| Crystal | Symmetry | Theory | Remark | Result |
|---|---|---|---|---|
| copper gold fluoride Cu2AuF6 | C2/c, No. 15 | HSE06 | - | magnitude of the largest Cu magnetic moment within atomic spheres 0.79 μB; magnitude of the largest Au magnetic moment within atomic spheres 0.60 μB |
| CuAg4In | P4/mmm | r2SCAN | - | ωp 8.12 eV; r.m.s. Fermi speed 12.3 ×10⁵ m/s; ρ0λ product 9.58 ×10⁻¹⁶ Ω m²; minimum plasma frequency 7.77 eV; maximum plasma frequency 8.29 eV; resistivity × MFP along the best axis 9.03 ×10⁻¹⁶ Ω m² |
| ScZr4S8 | R-3m | r2SCAN | - | CIE L* 55; color coordinate a* -4; CIELAB yellow-blue coordinate b* -19; chroma C* 19 |
| magnesium sulfide (MgS) | P63mc, No. 186 | r2SCAN | - | electron effective mass m* 0.29 m_0 |
| Ti4NiInN2 | P-6m2 | r2SCAN | - | magnetisation μ0M 0.007 T; DOS spin polarization at EF 0.0 % |
| Zn4Ga | R-3m | r2SCAN | elastically unstable | stiffness coefficient c11 81.2 GPa; stiffness coefficient c12 69.4 GPa; stiffness coefficient c13 75.3 GPa; stiffness coefficient c33 132 GPa; stiffness coefficient c44 35.5 GPa; stiffness coefficient c14 18.2 GPa |
| strontium manganese iron oxide Sr6Mn3FeO14 | Amm2, No. 38 | r2SCAN+U | - | nearest-neighbour bond length d(Mn–O) 1.90 Å; nearest-neighbour bond length d(Fe–O) 1.92 Å; nearest-neighbour bond length d(Sr–O) 2.49 Å |
| monoclinic silver(II) oxide | - | r2SCAN | - | pressure coefficient of the band gap dE_g/dP -22.8 meV/GPa; calculated hydrostatic deformation potential of the gap (dE_g/dlnV) 1.66 eV; calculated volume deformation potential of the minimum direct band gap 0.40 eV; bulk modulus of elasticity 72.8 GPa |